| Formula | Case | Theory | Remark | Result |
|---|---|---|---|---|
| pristine W(110) | reaction [C5H14NSi]* + Al(iBu)3 → iBu* + [C5H14NSi]Al(iBu)2* (Al(iBu)3 = triisobutylaluminium) at a full inhibitor layer of (dimethylamino)trimethylsilane (bound by SiMe3(NMe2) → SiC5H14N* + ½ H2; 2.0 per nm²), 1.48 nm² supercell | optB88-vdW//r2SCAN+rVV10 | not checked against measurements | TS energy relative to separated reactants 1.80 eV; surface reaction barrier starting from the adsorbed state 2.85 eV; ΔE, separated reactants → adsorbed products 0.55 eV |
| TiN (100), bare | reaction Mo(CO)6 → Mo(CO)5* + CO* at a full inhibitor layer of butanethiol (bound by BuSH → C4H9S* + ½ H2; 5.6 per nm²), less one molecule per cell,, 1.78 nm² supercell | optB88-vdW//r2SCAN+rVV10 | not checked against measurements; a structure isn't fully relaxed; from a constrained structure, not a true saddle; the reference layer relaxed to a lower form | TS energy relative to separated reactants 2.17 eV; surface reaction barrier starting from the adsorbed state 2.73 eV; TS energy on the inhibited surface relative to that on the uninhibited surface, each at its best site 2.99 eV |